r²SCAN+rVV10 predicts that Y$_{3}$SbS (#62) has a Drude plasma energy ħΩ_p of 2.00 eV, a Fermi velocity v$_{F}$ (rms) of 3.13 ×10⁵ m/s, a product of resistivity and mean free path of 40.7 ×10⁻¹⁶ Ω m², a smallest principal plasma frequency of 1.19 eV, a Drude plasma energy (maximum over directions) of 2.50 eV and a ρλ along the most favorable axis of 25.8 ×10⁻¹⁶ Ω m².
r²SCAN gives RhVGe (#129) a 450 nm reflectance of 53 %, a 550 nm reflectance of 56 %, a 633 nm reflectance of 61 % and a 650 nm reflectance of 60 %.
r²SCAN+U predicts that Ca3Fe2TiO8 (P21) has a magnetic moment per atom of 0.00 Bohr magnetons per atom.
r²SCAN+U gives Ba3MnPu2O9 (P-3m1) a nearest-neighbour Pu–O distance of 2.10 Å, a nearest-neighbour Mn–O distance of 2.12 Å and a nearest-neighbour Ba–O distance of 2.94 Å.
r²SCAN gives AlRh$_{3}$Y$_{2}$ (#166) an imaginary dielectric function ε$_{2}$ (interband only) at 0.5 eV of 41, an imaginary dielectric function ε$_{2}$ (interband only) at 0.75 eV of 26, an imaginary dielectric function ε$_{2}$ (interband only) at 1 eV of 27, an imaginary dielectric function ε$_{2}$ (interband only) at 1.25 eV of 35, an imaginary dielectric function ε$_{2}$ (interband only) at 1.5 eV of 31 and an imaginary dielectric function ε$_{2}$ (interband only) at 2 eV of 23.
r²SCAN predicts that Zn$_{5}$Ir$_{2}$Ba (#71) has a reflection dip wavelength λ$_{dip}$ of 640 nm and a R at the reflectance dip of 55 %.
r²SCAN gives Fr4TlF5 (I4) an atomic volume of 27.7 Å³ per atom.
r²SCAN+rVV10 gives Bi$_{3}$La$_{6}$Sb$_{2}$Te (#12) a bulk elastic modulus of 56 GPa.
r²SCAN gives BiNbO4 (Pnna) an electron occupation of the 2p subshell per oxygen atom of 4.9 and a normalized first moment of the occupied O 2p projected density of states about the VBM of -2.28 eV.
r²SCAN predicts that Ti$_{10}$Si$_{7}$ (#162) has an elastic constant C$_{11}$ of 300 GPa, an elastic constant C$_{12}$ of 96.4 GPa, an elastic constant C$_{13}$ of 62.6 GPa, an elastic constant C$_{33}$ of 285 GPa, an elastic constant C$_{44}$ of 88.7 GPa and an elastic constant C$_{15}$ of 18.8 GPa.
r²SCAN gives Cu$_{3}$Rh$_{2}$La (#191) a main component V$_{zz}$ of the EFG tensor at Cu of 5.52 ×10²¹ V/m², an EFG asymmetry parameter η at the Cu site of 0.28, a Cu quadrupolar coupling magnitude of 29.4 MHz and a highest ν$_{NQR}$(Cu) of 14.9 MHz.
r²SCAN predicts that EuVO4 (I41/a) has an opposite-spin valence band edge below the VBM of 0.16 eV and an absolute difference between majority- and minority-spin CBM energies of 2.78 eV.
r²SCAN+rVV10 gives Ag$_{2}$Te (#90) an α$_{s}$ (opaque sample) of 61 %, a daylight transmittance of a 10 nm film of 34 %, a width of the hyperbolic region of 0.00 eV and a ⟨ε$_{2}$^inter⟩ (800–2500 nm) of 4.0.
r²SCAN+U predicts that Ni$_{2}$MnTi$_{3}$P$_{6}$O$_{24}$ (#146) has an atomic volume of 12.1 Å³ per atom.
r²SCAN+rVV10 shifted to the HSE06 gap gives HgGdRbTe$_{3}$ (#63) a computed energy difference ΔE (absorption onset minus band gap) of 0.20 eV, a threshold energy for direct absorption of 10 per micrometer of 2.54 eV, an α$_{dir}$(589 nm) of 4.3 per μm and a theoretical maximum power conversion efficiency of a 0.5 μm thick solar cell from direct absorption of 24.3 %.
r²SCAN predicts that Na3GaRh2O6 (C2/m) has a hole effective mass m$_{h}$* at 2° from [100] of 4.3 m_0, a m*$_{h}$,b of 4.6 m_0 and a m$_{h}$* (2° from c*) of 31 m_0.
r²SCAN gives Cu7AgAu4 (C2/m) a free-carrier plasma energy without interband screening of 6.43 eV, a smallest principal value of unscreened ħω_p of 5.94 eV, a LSPR quality factor −ε′/ε″ (λ = 633 nm) of 1.1, an α$_{s}$ (opaque sample) of 24 %, a daylight transmittance of a 10 nm film of 36 % and a width of the hyperbolic region of 0.00 eV.
r²SCAN gives SrFeRuGe2 (I-4m2) a main component V$_{zz}$ of the EFG tensor at Ru of -0.81 ×10²¹ V/m², an EFG asymmetry parameter η at the Ru site of 0.00, a Ru quadrupolar coupling magnitude of 9.03 MHz, a highest ν$_{NQR}$(Ru) of 2.71 MHz, a main component V$_{zz}$ of the EFG tensor at Ge of 7.35 ×10²¹ V/m² and an EFG asymmetry parameter η at the Ge site of 0.33.
r²SCAN predicts that monoclinic K$_{3}$FeC$_{6}$N$_{6}$ (#14) has a B/G of 4.06, a compressional wave velocity of 3.66 km/s, a shear sound velocity of 1.57 km/s, an average sound velocity of 1.78 km/s, a T$_{D}$ of 201 K and a minimum lattice thermal conductivity κ$_{min}$ of 0.55 W/m-K.
r²SCAN predicts that Sc$_{5}$P$_{2}$ (#2) has a formation energy of -0.99 eV per atom.
r²SCAN+rVV10 gives HgNH$_{2}$Cl (#51) a bulk elastic modulus of 38 GPa.
r²SCAN predicts that Sc4Rh2PdGa (R-3m) has an atomic volume of 17.5 Å³ per atom.
r²SCAN+U shifted to the HSE06 gap predicts that CaNi2(AsO4)2 (R-3) has a threshold energy for direct absorption of 1 per micrometer of 5.38 eV, a computed energy difference ΔE (absorption onset minus band gap) of 0.60 eV, a threshold energy for direct absorption of 10 per micrometer of 5.53 eV, an α$_{dir}$(589 nm) of 0.00 per μm and a theoretical maximum power conversion efficiency of a 0.5 μm thick solar cell from direct absorption of 0.0 %.
r²SCAN+rVV10 gives Cs2Cu2AuBr6 (C2/m) a real permittivity ε′ at 633 nm of 3.8 and an imaginary part of the dielectric constant at a wavelength of 633 nm of 1.6.